Simulation summary

With DFT (LDA), we obtain for Mn3NP (Cmcm, no. 63) (ferromagnetic) a net magnetic moment μ of 1.15 μB per atom.

Calculations on C6H4ClNO (P21, no. 4) (at 1.5 GPa) with HSE06+D3(BJ) yield an average volume per atom of 10.4 Å3/atom.

With HSE12s, we obtain for Co7W (Fm-3m, no. 225) a density of states N(E) averaged over approximately EF ± 0.2 eV of 0.265 states/eV per atom, a degree of spin polarisation around EF of -8.10 % and a maximum atom-resolved spin moment of 2.396 μB.

With r2SCAN+D3(BJ), we obtain for TeAsI (P21/m, no. 11) (ε_biax = +1.2% in the (100) plane) a calculated energy band gap of 1.02 eV.

Calculations on MnBa2TeO6 (P4/mmm, no. 123) (P4/mmm-ordered, unlike-pair fraction 67%) with DFT (r2SCAN) yield a net magnetic moment μ of 0.45 μB per atom.

With PBEsol+DMFT, we obtain for Pt2CoFe (P4/mmm, no. 123) (in the unit cell of MoCoPt2) a largest local d moment surviving at long times in the paramagnet of 2.797 μB and a largest instantaneous d-shell magnetic moment of 2.967 μB.

Calculations on HgAsN (P3m1, no. 156) with PET-OMat-S (machine-learned potential) (remark: doubtful: it relaxed to a cell whose proportions differ from the given one's by over 8%) yield a lowest zone-centre optic mode frequency (negative when imaginary) of 12.13 cm⁻¹.

Calculations on Al3ScN4 (R3m, no. 160) with DFT (r2SCAN) (remark: doubtful) yield an electron effective mass m* of 1.33 m_0.

Calculations on C10H6Cl2N2S2 (P-1, no. 2) with r2SCAN+D3(BJ) yield a calculated lowest direct band-gap energy E_dir of 2.620 eV.

With hybrid DFT (HSE06), we obtain for VAgI4 (C2, no. 5) a maximum atom-resolved spin moment of 1.948 μB.

With PET-OMat-S (machine-learned potential), we obtain for Sc2PSe (Pmmn, no. 59) (ε_biax = +1.5% in the (001) plane) an energy difference ΔE with respect to the unstrained lattice of 4.660 meV atom⁻¹ and a mean in-plane normal stress in the tension-positive convention of 2.463 GPa.

With DFT (LDA), we obtain for ReMoNb2Se8 (P3m1, no. 156) (in the unit cell of Nb2MoReS8) a net magnetic moment μ of 0.01 μB per atom.

Calculations on WTa7 (R-3m, no. 166) with DFT (PBEsol) yield a density of states N(E) averaged over approximately EF ± 0.2 eV of 1.131 states/eV per atom.

Calculations on Ga2O3 (P63/mmc, no. 194) with LC-ωPBE yield a calculated energy band gap of 9.62 eV. When Ga2O3 (β, C2/m) is measured, the band gap is 4.85 eV (approximate).

Calculations on Ni2CoTiGe2 (P4mm, no. 99) with hybrid DFT (HSE06) (remark: doubtful) yield a c11 of -77.14 GPa, a c12 of 331.1 GPa, a c13 of 102.6 GPa, a c33 of 267.7 GPa and a c44 of 48.51 GPa.

Calculations on GaIn2TeSe2 (Cm, no. 8) with N12 yield a calculated energy band gap of 0.48 eV.

With DFT (r2SCAN), we obtain for Mo4Co4SiGe3 (P-43m) (remark: doubtful: it includes the strain energy of another functional's geometry) a formation energy per atom of -0.04 eV/atom.

With DFT (PBEsol), we obtain for Ta2FeKO6 (Fm-3m, no. 225) (remark: not the ground state) an average volume per atom of 12.4 Å3/atom.

Calculations on WTi4 (C2/m) with DFT (r2SCAN) yield a crystal density of 7.427 g/cm³, a ⟨dNN⟩ of 2.658 Å, an a-axis lattice constant of 13.32 Å, a cell parameter along the b axis of 4.517 Å, a unit cell dimension c of 2.842 Å and a lattice parameter β (conventional cell) of 101.1 °.

With DFT (r2SCAN), we obtain for RbCr5S8 (C2/m) (+1% biaxial strain in the (001) plane) a net magnetic moment μ of 1.07 μB per atom.

Calculations on In5N2PAs2 (Imm2) with PET-MAD-S 1.6 (machine-learned potential) (remark: without LO-TO splitting) yield an ω_max(Γ) of 492 cm⁻¹.

With DFT (PBEsol), we obtain for CuCoMg2O6 (R3, no. 146) (in the unit cell of Mg2IrCuO6) a density of states N(E) averaged over approximately EF ± 0.2 eV of 0.778 states/eV per atom, a degree of spin polarisation around EF of -9.00 % and a maximum atom-resolved spin moment of 1.208 μB.

Calculations on CoRuMo (Amm2, no. 38) (ε_biax = +0.5% in the (001) plane) with DFT (LDA) yield a density of states N(E) averaged over approximately EF ± 0.2 eV of 1.030 states/eV per atom.

With DFT (PBEsol), we obtain for Mo4ZrHfO16 (Pm, no. 6) (+1.6% biaxial strain in (001), no Poisson relaxation) an energy difference ΔE with respect to the unstrained lattice of 2.981 meV atom⁻¹ and a mean in-plane normal stress in the tension-positive convention of 1.965 GPa.